Computed values

| crystal | symmetry | functional | result |
|---|---|---|---|
| Y₂MgGa₂ | P4/mbm, no. 127 | r2SCAN | number of electrons in occupied 4d states per Y atom 2.1; normalized first moment of the occupied Y 4d projected density of states about EF -1.54 eV; number of electrons in occupied 4s states per Ga atom 1.2; normalized first moment of the occupied Ga 4s projected density of states about EF -6.20 eV; number of electrons in occupied 4p states per Ga atom 2.6; normalized first moment of the occupied Ga 4p projected density of states about EF -1.75 eV |
| La₅Ir₂Sb | I4/mcm, no. 140 | r2SCAN | number of electrons in occupied 5s states per Sb atom 1.5; normalized first moment of the occupied Sb 5s projected density of states about EF -9.43 eV; number of electrons in occupied 5p states per Sb atom 3.7; normalized first moment of the occupied Sb 5p projected density of states about EF -2.67 eV |
| Sr₂PtAuGa₄ | Amm2, no. 38 | r2SCAN | number of electrons in occupied 4p states per Ga atom 2.4; normalized first moment of the occupied Ga 4p projected density of states about EF -2.80 eV |
| Ba3Sn2O7 | Cmmm | r2SCAN+rVV10 | number of electrons in occupied 5p states per Ba atom 5.9; occupied Ba 5p band center relative to the valence band maximum -10.83 eV; number of electrons in occupied 5s states per Sn atom 0.6; occupied Sn 5s band center relative to the valence band maximum -6.58 eV; number of electrons in occupied 5p states per Sn atom 0.9; occupied Sn 5p band center relative to the valence band maximum -3.88 eV |
| MgIn5 | P4/mmm | r2SCAN | number of electrons in occupied 5s states per In atom 1.3; normalized first moment of the occupied In 5s projected density of states about EF -4.65 eV; number of electrons in occupied 5p states per In atom 1.9; normalized first moment of the occupied In 5p projected density of states about EF -3.44 eV |
| Hf₂CuAg₃ | P4mm, no. 99 | r2SCAN | number of electrons in occupied 5d states per Hf atom 3.2; normalized first moment of the occupied Hf 5d projected density of states about EF -2.64 eV; number of electrons in occupied 3d states per Cu atom 9.7; normalized first moment of the occupied Cu 3d projected density of states about EF -3.64 eV; number of electrons in occupied 4d states per Ag atom 9.7; normalized first moment of the occupied Ag 4d projected density of states about EF -5.92 eV |
| KNpF₆ | P-31c, no. 163 | r2SCAN+U | number of electrons in occupied 3p states per K atom 6.0; occupied K 3p band center relative to the valence band maximum -10.72 eV; number of electrons in occupied 6d states per Np atom 1.3; occupied Np 6d band center relative to the valence band maximum -4.07 eV; number of electrons in occupied 5f states per Np atom 3.4; occupied Np 5f band center relative to the valence band maximum -1.80 eV |
| Ni₃Sb₂S₂ | I2₁3, no. 199 | r2SCAN | number of electrons in occupied 3p states per S atom 4.6; normalized first moment of the occupied S 3p projected density of states about EF -4.51 eV |
| C12H36Br2P4Tc | I-42m | r2SCAN+rVV10 | number of electrons in occupied 4p states per Br atom 5.5; occupied Br 4p band center relative to the valence band maximum -2.97 eV |
| Sc₂Zr₃Sb₃ | P6₃/mcm, no. 193 | r2SCAN | number of electrons in occupied 3d states per Sc atom 2.1; normalized first moment of the occupied Sc 3d projected density of states about EF -1.99 eV; number of electrons in occupied 4d states per Zr atom 3.2; normalized first moment of the occupied Zr 4d projected density of states about EF -1.99 eV; number of electrons in occupied 5s states per Sb atom 1.5; normalized first moment of the occupied Sb 5s projected density of states about EF -10.50 eV |
| Y3Rh9Sn3P2 | P-62m | r2SCAN | number of electrons in occupied 5p states per Sn atom 2.7; normalized first moment of the occupied Sn 5p projected density of states about EF -3.90 eV; number of electrons in occupied 3p states per P atom 3.4; normalized first moment of the occupied P 3p projected density of states about EF -5.73 eV |
| Bi₃TiO₇ | C222₁, no. 20 | r2SCAN | number of electrons in occupied 6s states per Bi atom 1.7; normalized first moment of the occupied Bi 6s projected density of states about EF -8.53 eV; number of electrons in occupied 6p states per Bi atom 1.2; normalized first moment of the occupied Bi 6p projected density of states about EF -4.35 eV; number of electrons in occupied 3d states per Ti atom 1.9; normalized first moment of the occupied Ti 3d projected density of states about EF -3.44 eV |
| Rb₃Pu₂HfS₆ | C2/m, no. 12 | r2SCAN+rVV10 | number of electrons in occupied 4p states per Rb atom 6.0; normalized first moment of the occupied Rb 4p projected density of states about EF -12.73 eV; number of electrons in occupied 6d states per Pu atom 1.9; number of electrons in occupied 5f states per Pu atom 5.5; normalized first moment of the occupied Pu 5f projected density of states about EF -0.96 eV; number of electrons in occupied 5d states per Hf atom 2.6 |
| MoMnRh14 | P4/mmm | r2SCAN | number of electrons in occupied 4d states per Mo atom 5.0; normalized first moment of the occupied Mo 4d projected density of states about EF -3.34 eV; number of electrons in occupied 3d states per Mn atom 5.5; normalized first moment of the occupied Mn 3d projected density of states about EF -2.82 eV; number of electrons in occupied 4d states per Rh atom 8.2; normalized first moment of the occupied Rh 4d projected density of states about EF -3.06 eV |
| Au11Bi3 | Immm | r2SCAN | number of electrons in occupied 5d states per Au atom 9.7; normalized first moment of the occupied Au 5d projected density of states about EF -4.37 eV; number of electrons in occupied 6s states per Bi atom 2.0; normalized first moment of the occupied Bi 6s projected density of states about EF -11.12 eV; number of electrons in occupied 6p states per Bi atom 3.2; normalized first moment of the occupied Bi 6p projected density of states about EF -3.73 eV |
| Sc(NO₃)₂(OH)·3H₂O | P-1, no. 2 | r2SCAN+rVV10 | number of electrons in occupied 2p states per O atom 4.7; occupied O 2p band center relative to the valence band maximum -3.00 eV |